Calculated properties

Crystal	System	Method	Remark	Result
4H-silicon carbide	v_C-Mg_Si associate, 4H polytype, charge +1, spin 1/2, on the hexagonal site of Si and the quasi-cubic site of C, about C1 symmetry, nucleus: C with 4 Si at 1.88 to 1.89 Å, 2.91 Å from the atom with the most spin, the 2nd highest in isotropic coupling's size of 3 such	DD-PBE0 on HSE06 geometries	-	isotropic ¹³C hyperfine coupling constant 10.8 MHz; dipolar ¹³C hyperfine coupling constant T (A∥ = a_iso + 2T) 5.08 MHz; atomic spin population (Voronoi partitioning) 0.046 electrons
gas-phase reaction HfCl3(NHtBu) → HfCl3 + NHtBu	-	a collision-limit estimate on ωB97M-V//PBE0-D3(BJ)	not checked against measurements	upper-bound log10 k(p→∞) at 200 °C, with k in s⁻¹ -28.1; upper-bound log10 k(p→∞) at 300 °C, with k in s⁻¹ -19.7; upper-bound log10 k(p→∞) at 400 °C, with k in s⁻¹ -13.9
plasma-free ALD of iridium on (111)-oriented iridium using cyclopentadienyliridium dicarbonyl and then N2O	doses: 10 Pa for 2 s then 100 Pa for 10 s, with 5 s purges	a mean-field microkinetic model on r2SCAN+rVV10//rev-vdW-DF2 (worse than guessing on published processes)	this model missed its lab check; the precursor already loosens a ligand as it lands; the model has no sink for the precursor's carbon, so any that stays limits growth; no sign that the precursor is stable	high-temperature end of the ALD window for a scan from 50 to 400 °C 400 °C
Mn at the Σ9 symmetric tilt grain boundary with [1-10] tilt axis and (114) habit plane in fcc Cu	one impurity atom per 1.08 nm²	RPBE	the same calculation in r2SCAN missed its lab check	impurity segregation energy from substitutional solution in bulk copper, energetically most favourable site (negative if bound) -0.19 eV
RuO2 adsorbed on Ru(0001) precovered with 3.9 C per nm²	1.02 nm² cell	rev-vdW-DF2	this method missed its lab check on clean surfaces; the search may have missed a lower arrangement of the layer	binding energy to the surface (negative if bound) -4.67 eV; adsorption energy difference from the bare surface (positive if weaker) 0.36 eV
hydroxylated In2O3 (bixbyite) (111), 3.4 bridging OH/nm^2	reaction OH* + EtSH → SEt* + H2O (surface group's replacement), cell cross-section 1.78 nm² parallel to the surface	r2SCAN+rVV10	the saddle covers only a later part of the step	Bader charge on the reacting O atom in the transition state -1.24 e; Bader charge on the reacting S atom in the transition state -0.60 e; Bader charge on the reacting H atom in the transition state 0.59 e
clean TiN(100) vs. a-SiO2 with 4.1 OH/nm²	initial uptake of (benzene)(1,3-cyclohexadiene)ruthenium after the inhibitor acetic acid (100 Pa; a layer with a one-molecule gap in each cell wherever it stays), precursor gas at 10 Pa	transition-state theory on rev-vdW-DF2//r2SCAN+rVV10 (no better than guessing on published processes)	this method missed its lab check on sticking probabilities; first steps on ideal surfaces, not a film's selectivity; one patch of a glass that a learned potential made; the limits are for a further step that takes 1 s or no time; the slab has a lower form; this approach missed its lab check on selectivity; uptake on SiO2 is rough; uptake on TiN(100) is rough	lower-bound log₁₀ uptake-rate ratio, TiN(100)/SiO2, at 150 °C 7.1; upper limit of the base-10 logarithm of the uptake rate on TiN(100) relative to SiO2 at 150 °C 20.7
reactant complex of the gas-phase reaction Mo(cyclo[CH2CHCHCHCHCHCH])(CO)2 + B(OH)(OSiH3)2 → MoH(cyclo[CH2CHCHCHCHCHCH])(OB(OSiH3)2)(CO)2	singlet; second reactant: a molecular model of boron's hydroxyl; surface modeled: silica	ωB97X-D3(BJ)	-	entropy relative to the separated reactants at 298 K and 1 bar -199.7 J/(mol K); r(Mo–Si) for the extra bond linking the two reactants 2.48 Å; Mayer bond index of the additional Mo–Si bond joining the two reactants 0.71; r(Mo–H) for the extra bond linking the two reactants 1.73 Å; Mayer bond index of the additional Mo–H bond joining the two reactants 0.54; Hirshfeld charge of the first reactant fragment 0.23 e
Pt(111) with 3.7 F/nm² on the terrace	etch step *PtF + *F → PtF2(g) (the Pt is an adatom, and takes F from the terrace), simulation cell with a 1.07 nm² cross-section parallel to the surface	RPBE//r2SCAN+rVV10	not checked against measurements; a higher saddle may lie on the way; its electronic state is in doubt	kinetic barrier 0.27 eV
amorphous Si3N4 with 4.3 NH2 and 4.3 NH per nm², carrying the product of Ru(tmm)(CO)3 → Ru(tmm)(CO)2* + CO	reaction Ru(tmm)(CO)2* + H2 → Ru(tmm)(CO)(H2)* + CO, cell footprint 1.16 nm²	optB88-vdW//r2SCAN+rVV10	not checked against measurements; its edge-sharing tetrahedra may be unusually reactive; one patch of a glass that a learned potential made; the slab has a lower form	reaction energy with the products still adsorbed, referenced to the separated reactants 1.20 eV; reaction energy between isolated reactants and isolated products 1.45 eV; energy of desorption of the volatile product 0.25 eV
clean (110) surface of tungsten	C atom (bonded to 3 F and C; C-F 1.34 to 1.35 Å, C-C 1.51 Å) of intact adsorbed hexafluoroacetylacetone (enol), coverage = 0.88/nm2	r2SCAN ΔSCF on r2SCAN+rVV10 geometries	not checked against measurements	core-level C 1s binding-energy shift (relative to C bonded to 3 F and C in gaseous Hhfac, 1.32, 1.34, 1.35 and 1.54 Å from its heavy neighbours, after adding the adsorbate-free surface's work function) -2.43 eV; initial-state part of the C 1s shift (relative to C bonded to 3 F and C in gaseous Hhfac, 1.32, 1.34, 1.35 and 1.54 Å from its heavy neighbours, after adding the adsorbate-free surface's work function) -0.15 eV; final-state (screening) part of the C 1s shift (relative to C bonded to 3 F and C in gaseous Hhfac, 1.32, 1.34, 1.35 and 1.54 Å from its heavy neighbours, after adding the adsorbate-free surface's work function) -2.28 eV
adsorbate-free CuO(111)	reaction Cu* + AlCl3(g) → [1 Al in Cu's place, with 1 Cl adsorbed]* + CuCl2(g) at a top Cu atom (originally bonded to 3 O), simulation cell with a 1.39 nm² cross-section parallel to the surface	HSE06-D3(BJ)//r2SCAN+rVV10	not checked against measurements; a lower magnetic state may exist; r2SCAN+rVV10 distorts this crystal's cell	reaction energy of the conversion -1.39 eV